compound  space group  method  platinum 5d density of states at the Fermi energy per eV per platinum atom  tin 5s density of states at the Fermi energy per eV per tin atom  tin 5p density of states at the Fermi energy per eV per tin atom
Mg<sub>3</sub>Pt<sub>12</sub>Sn  No. 123  r²SCAN  0.87  0.047  0.12